DFT results

When Ca2AlTiO6 (P21/c) is calculated with r²SCAN, the mean Ca Bader volume is 11.4 Å³, the mean Al Bader volume is 3.0 Å³, the mean Ti Bader volume is 6.5 Å³ and the mean O Bader volume is 12.5 Å³.
When Pb2PtO4 (Pbam) is calculated with r²SCAN, the mean Bader charge on lead atoms is 1.29 e, the mean Bader charge on platinum atoms is 1.60 e and the mean Bader charge on oxygen atoms is -1.05 e.
When Ca3Ga3SbSi2O14 (P321) is calculated with r²SCAN, the electron effective mass m* is 0.47 m_0.
We ran r²SCAN on Sr3CdPtO6 (R-3c) and found that its band gap pressure coefficient is 39.9 meV/GPa, its calculated hydrostatic deformation potential of the gap (dE_g/dlnV) is -4.60 eV, its calculated change in the smallest direct energy gap per unit volumetric strain is -4.79 eV and its B is 115 GPa.
When Sc12FeIn3 (Cmmm) is calculated with r²SCAN, the mean Bader charge on iron atoms is -2.68 e and the mean Bader charge on indium atoms is -2.40 e.
We ran r2SCAN shifted to the HSE06 gap on GaSnF5 (C2/c) and found that its refractive index n along [010] at λ = 589 nm is 1.66, its refractive index at 589 nm normal to the bc plane is 1.70 and its real part of the refractive index for E ∥ c at 589 nm is 1.75.
When Pd6Ag2BAs (R-3) is calculated with r²SCAN, the plasma frequency ωp is 3.21 eV, the √⟨v_F²⟩ is 4.88 ×10⁵ m/s, the product of resistivity and mean free path is 24.8 ×10⁻¹⁶ Ω m², the lowest plasma frequency ωp is 3.04 eV, the largest principal plasma frequency is 3.29 eV and the ρλ along the most favorable axis is 24.3 ×10⁻¹⁶ Ω m².
We ran r²SCAN on RhZn2Al6 (P-62m) and found that its zz component of the Rh electric-field-gradient tensor in its principal axis system is 5.21 ×10²¹ V/m², its quadrupole asymmetry parameter for rhodium is 0.00, its zz component of the Zn electric-field-gradient tensor in its principal axis system is 5.30 ×10²¹ V/m², its quadrupole asymmetry parameter for zinc is 0.00, its size of the Zn NMR quadrupolar coupling CQ is 15.6 MHz and its highest ν_NQR(Zn) is 4.69 MHz.
When Ho2Mo2C3 (C2/m) is calculated with r²SCAN, the stiffness matrix element C11 is 296 GPa, the stiffness matrix element C12 is 107 GPa, the stiffness matrix element C13 is 126 GPa, the stiffness matrix element C22 is 298 GPa, the stiffness matrix element C23 is 65.4 GPa and the stiffness matrix element C33 is 372 GPa.
When Ca3La2UP6 (C2/m) is calculated with r2SCAN+rVV10, the minimum uranium–phosphorus bond distance d_min is 2.68 Å, the minimum calcium–phosphorus bond distance d_min is 2.90 Å and the minimum lanthanum–phosphorus bond distance d_min is 2.95 Å.
We ran r²SCAN on Sr2PtGa3 (Pmm2) and found that its resistivity–mean free path product along the worst axis is 17.4 ×10⁻¹⁶ Ω m².
When CuPd4Se8 (F-43m) is calculated with r²SCAN (remark: metallic, and in good metals electrons carry most of the heat), the bulk-to-shear modulus ratio is 2.78, the compressional wave velocity is 3.66 km/s, the shear sound velocity is 1.81 km/s, the average elastic wave velocity vm is 2.03 km/s, the θ_Debye is 216 K and the minimum lattice thermal conductivity is 0.52 W m⁻¹ K⁻¹.
When Hf2ZrPt4Sb4 (I-42m) is calculated with r2SCAN shifted to the HSE06 gap, the refractive index at 589 nm (E ⊥ c) is 5.18 and the real part of the refractive index for E ∥ c at 589 nm is 5.05.
We ran r2SCAN+rVV10 on Ba2SrAl2P4 (C2/m) and found that its stiffness matrix element C46 is 1.3 GPa.
We ran r²SCAN on MnRhCu2 (P4/mmm) and found that its ε′(633 nm) is -2.7 and its optical dielectric constant (imaginary part, 633 nm) is 32.
We ran HSE on Tl2PbCeSe4 (P2/m) and found that its calculated minimum direct band gap is 0.87 eV, its calculated fundamental gap including spin–orbit effects is 0.51 eV and its calculated Eg^dir (with SOC) is 0.72 eV.